First-principles data

trimethyl(pyrrolidino)silane adsorbed on amorphous SiO2 with 4.1 F per nm², coverage 0.69 per nm², intact / r2SCAN+rVV10 (remark: not checked against measurements; one small patch, and a learned potential made the glass; the surface is metastable, as it has a lower form) / adsorption energy (negative if bound): -0.68 eV
InGaZnO4 (amorphous, low density, 5.24 g/cm³), O atom (bonded to 1 In and 2 Zn; 3.60 Å from the defect) at an O vacancy (charge 0; the missing O was bonded to 1 Ga and 3 Zn; nearest metals Ga at 1.6 Å, Zn at 1.7 Å, Zn at 2.5 Å, Zn at 2.6 Å and Zn at 3.7 Å) / DFT (r2SCAN) (remark: not checked against measurements; a learned potential made the glass; with the core hole its sign may differ) / initial-state O 1s binding-energy shift (relative to its element's mean in the defect-free film): -0.53 eV / initial-state O 1s binding-energy shift (relative to the same atom without the defect): 0.22 eV
Si(100)-(2×1), with one F on each dimer atom, recoil ejection of F from the surface, kick 50° from the outward normal at a random open azimuth to the F atom, which has 1 F-Si bond to the surface and is outermost, 1.18 nm² cell at 0 K / RPBE on r2SCAN geometries (remark: the same calculation in r2SCAN missed its lab check on differences between elements' cohesive energies) / frozen-atom removal energy (to take neutral F far away with every atom frozen): 5.50 eV
Ru(0001)-(2×2) with 0.25 ML of O in hcp sites, F atom (bonded to Si, and to Ru of the surface) of intact adsorbed SiMe3F, θ = 0.99 nm⁻² / r2SCAN on r2SCAN+rVV10 geometries / Bader charge of F (ground state): -0.86 e / Bader charge of F (with the core hole, counting its charge): -0.09 e / adsorbate's gain of Bader electrons with the core hole (which overstates the charge transfer): 0.18
bond scission of adsorbed Mo(C2H5)Br3 that gives Mo(C2H4)Br3* and H* on molybdenum (110) / harmonic transition-state theory on optB88-vdW//rev-vdW-DF2 (remark: the same calculation in rev-vdW-DF2 missed its lab check on barriers) / log10 of the forward rate constant in s⁻¹ (200 °C): 7.1 / log10 of the forward rate constant in s⁻¹ (300 °C): 8.1 / log10 of the forward rate constant in s⁻¹ (400 °C): 8.8 / log10 of the backward rate constant in s⁻¹ (300 °C, per site at unit coverages): 1.1
monoclinic HfO2 (space group P21/c), fluorine–hydrogen complex (F_O–H_i), charge +1, spin 1/2, on the O site with 3 Hf at a mean 2.08 Å, about C1 symmetry, nucleus: Hf with 7 O at 2.05 to 2.24 Å, 3.34 Å from the atom with the most spin / PBEsol on HSE06 geometries (remark: this charge is never the stable one) / net spin on the atom (in its Voronoi cell): 0.038 electrons
gas-phase dissociation Si(CH2Ph)F3⁻ → Si(CH2Ph)F2 + F⁻ / ωB97M-V//ωB97X-D3(BJ) (remark: not checked against measurements; the ion is at best metastable) / dissociation energy at 0 K: 3.06 eV